Simulation summary

Formula, Space group, Method, Result
W3P2, P-4m2, r²SCAN, formation enthalpy -0.11 eV per atom
BeCaH4, I41/a, r²SCAN, magnetization M 0.00 Bohr magnetons per atom